a-InGaZnO4 obtained at a quenching rate of 3 K ps⁻¹, O atom (bonded to 2 In and 1 Ga at 1.86 to 2.17 Å), quenched structure 8, no defects; r²SCAN with semicore states (remark: such values missed their lab check; a learned potential made the glass); ¹⁷O QCC (C_Q): 5.46 MHz